Simulation summary

1. amorphous SiO2 with 4.1 OH per nm², band of the antisymmetric C-H stretch of CH2 bonded to two C (mixed with the antisymmetric C-H stretch of CH2 bonded to C and Si; one mode per cell) at the reacting site before the step O-H* + O-Si(nPr)Cl2* → (O)2Si(nPr)Cl* + HCl (earlier: Si(nPr)Cl3 binds at O-H and loses Cl as HCl), 1.5 nm² cell: DFT-PBEsol (remark: not checked against measurements; one small patch, and a learned potential made the glass; rough, from few k-points) IR intensity per cell summed over both in-plane directions 0.7 km/mol
2. Si(100)-(2×1), with one H on each dimer atom, band of the antisymmetric deformation of CH3 bonded to C (mixed with the C-O stretch of O bonded to C and Ir; 9 modes per cell) at the reacting site after the step Si-H* + Ir(acac)3 → Si-Ir(acac)2* + Hacac, 1.2 nm² cell: r2SCAN+rVV10 (remark: not checked against measurements; the product may have lower forms) surface-normal component of the infrared intensity per cell 33 km/mol